First-principles data

ordered Ga0.5Al0.5P [P3m1]; GFN1-xTB (tight binding) (remark: without LO-TO splitting); ω_max(Γ) 370 1/cm